Within HSE06 on r2SCAN geometries, a metal with a share of the trapped electrons at interstitial H (charge -1; with two electrons trapped on metals) in amorphous 2:3:1 indium-gallium-zinc oxide (remark: such values missed their lab check; a learned potential made the glass; some sites may ionize in a larger cell; some sites aren't minima in HSE06; most sites include a lasting rearrangement of the glass; most sites are probably less stable than at charge +1) is found to have a size of the quadrupole coupling C_Q of ⁷¹Ga (mean over 20 sites where that is Ga) of 23.8 MHz, a size of the quadrupole coupling C_Q of ⁷¹Ga (lowest of 20 sites where that is Ga) of 10.5 MHz, a size of the quadrupole coupling C_Q of ⁷¹Ga (highest of 20 sites where that is Ga) of 39.2 MHz and a scatter (1σ) of the size of the quadrupole coupling C_Q of ⁷¹Ga (over 20 sites where that is Ga) of 7.4 MHz.

The nearest metal to an H on metal at an O vacancy holding one H (charge +1) in amorphous 1:1:2 indium-gallium-zinc oxide was studied in HSE06 on r2SCAN geometries (remark: such values missed their lab check; a learned potential made the glass; some sites include a lasting rearrangement of the glass), where its size of the quadrupole coupling C_Q of ⁷¹Ga (highest of 9 sites where that is Ga) equals 18.7 MHz and its scatter (1σ) of the size of the quadrupole coupling C_Q of ⁷¹Ga (over 9 sites where that is Ga) equals 4.0 MHz.

Within DFT (r2SCAN), the metal atom (of those within 4 Å) whose 1s level changes most at interstitial H (charge +1) in amorphous In-Ga-Zn oxide (In:Ga:Zn = 1:3:6) (remark: such values missed their lab check; a learned potential made the glass; some sites include a lasting rearrangement of the glass) is found to have a size of the quadrupole coupling C_Q of ⁷¹Ga (mean over 6 sites where that is Ga) of 16.9 MHz, a size of the quadrupole coupling C_Q of ⁷¹Ga (lowest of 6 sites where that is Ga) of 9.7 MHz, a size of the quadrupole coupling C_Q of ⁷¹Ga (highest of 6 sites where that is Ga) of 29.7 MHz and a scatter (1σ) of the size of the quadrupole coupling C_Q of ⁷¹Ga (over 6 sites where that is Ga) of 7.4 MHz.

The nearest metal to an H on metal at an O vacancy holding two H (charge 0) in amorphous 1:3:2 indium-gallium-zinc oxide was studied in HSE06 on r2SCAN geometries (remark: such values missed their lab check; a learned potential made the glass; some sites aren't minima in HSE06; some sites include a lasting rearrangement of the glass), where its size of the quadrupole coupling C_Q of ⁷¹Ga (mean over 10 sites where that is Ga) equals 18.9 MHz, its size of the quadrupole coupling C_Q of ⁷¹Ga (lowest of 10 sites where that is Ga) equals 8.5 MHz, its size of the quadrupole coupling C_Q of ⁷¹Ga (highest of 10 sites where that is Ga) equals 28.9 MHz and its scatter (1σ) of the size of the quadrupole coupling C_Q of ⁷¹Ga (over 10 sites where that is Ga) equals 7.3 MHz.

Within HSE06 on r2SCAN geometries, the nearest metal to an H on metal at an O vacancy holding two H (charge 0) in Ga-Zn-O in the amorphous phase (Ga:Zn at. ratio 5:1) (remark: such values missed their lab check; a learned potential made the glass; some sites include a lasting rearrangement of the glass) is found to have a size of the quadrupole coupling C_Q of ⁷¹Ga (mean over 16 sites where that is Ga) of 20.2 MHz, a size of the quadrupole coupling C_Q of ⁷¹Ga (lowest of 16 sites where that is Ga) of 10.3 MHz, a size of the quadrupole coupling C_Q of ⁷¹Ga (highest of 16 sites where that is Ga) of 29.3 MHz, a scatter (1σ) of the size of the quadrupole coupling C_Q of ⁷¹Ga (over 16 sites where that is Ga) of 6.2 MHz, a size of the quadrupole coupling C_Q of ⁷¹Ga (mean over the 6 sites where it's bonded to 3 O and 1 H) of 21.2 MHz and a size of the quadrupole coupling C_Q of ⁷¹Ga (mean over the 3 sites where it's bonded to 3 O and 2 H) of 19.6 MHz.

The nearest metal to an H on metal at an O vacancy holding two H (charge 0) in Ga-Zn-O in the amorphous phase (Ga:Zn at. ratio 1:5) was studied in LAK on r2SCAN geometries (remark: such values missed their lab check; a learned potential made the glass; most sites include a lasting rearrangement of the glass), where its size of the quadrupole coupling C_Q of ⁷¹Ga (highest of 6 sites where that is Ga) equals 22.3 MHz and its scatter (1σ) of the size of the quadrupole coupling C_Q of ⁷¹Ga (over 6 sites where that is Ga) equals 6.7 MHz.

The nearest metal to an H on metal at an O vacancy holding one H (charge +1) in Ga-Zn-O in the amorphous phase (Ga:Zn at. ratio 1:1) was studied in DFT (r2SCAN) (remark: such values missed their lab check; a learned potential made the glass), where its size of the quadrupole coupling C_Q of ⁷¹Ga (mean over 14 sites where that is Ga) equals 17.0 MHz, its size of the quadrupole coupling C_Q of ⁷¹Ga (lowest of 14 sites where that is Ga) equals 9.1 MHz, its size of the quadrupole coupling C_Q of ⁷¹Ga (highest of 14 sites where that is Ga) equals 30.6 MHz and its scatter (1σ) of the size of the quadrupole coupling C_Q of ⁷¹Ga (over 14 sites where that is Ga) equals 5.9 MHz.

The nearest metal to an H on metal at an O vacancy holding one H (charge -1; with two electrons trapped on metals) in a-InGaZnO$_4$ (low density, 5.53 g/cc) was studied in LAK on r2SCAN geometries (remark: such values missed their lab check; a learned potential made the glass; some sites may ionize in a larger cell; some sites aren't minima in HSE06; some sites include a lasting rearrangement of the glass; most sites are probably less stable than at charge +1), where its size of the quadrupole coupling C_Q of ⁷¹Ga (mean over 15 sites where that is Ga) equals 20.8 MHz, its size of the quadrupole coupling C_Q of ⁷¹Ga (lowest of 15 sites where that is Ga) equals 10.9 MHz, its size of the quadrupole coupling C_Q of ⁷¹Ga (highest of 15 sites where that is Ga) equals 33.6 MHz and its scatter (1σ) of the size of the quadrupole coupling C_Q of ⁷¹Ga (over 15 sites where that is Ga) equals 6.9 MHz.